{"formula": "isolated slab with 4 metal-atom layers built from bulk ferroelectric Pca21 HfO2 in the (011) orientation", "case": "polar c axis, 1×2 supercell, 1 O²⁻ added to the positive surface and as many removed from the negative surface per 74 Å² cell, surfaces labeled by the as-cut polarization", "xc": "one-shot HSE06 on r²SCAN+rVV10 orbitals and geometries", "remark": "not checked against measurements", "ΔE_bulk of the parent phase relative to the m-phase (P21/c) [meV per cation]": 71.9}
{"formula": "isolated slab with 3 metal-atom layers built from bulk P42/nmc ZrO2 in the (101) orientation", "case": "hkl for a 3.6 × 3.6 × 5.2 Å cell, adsorbate-free, in-plane cell optimized, areas quoted as cleaved", "xc": "r²SCAN+rVV10", "remark": "not checked against measurements", "ΔE_bulk of the parent phase relative to the m-phase (P21/c) [meV per cation]": 60.9}
{"formula": "isolated slab with 3 metal-atom layers built from bulk P42/nmc Hf0.5Zr0.5O2 in the (110) orientation", "case": "indexing cell: 3.6 × 3.6 × 5.2 Å, cation order: alternating Hf/Zr planes, adsorbates: none", "xc": "PBEsol on r²SCAN+rVV10 geometries", "remark": "not checked against measurements", "ΔE_bulk of the parent phase relative to the m-phase (P21/c) [meV per cation]": 106.6}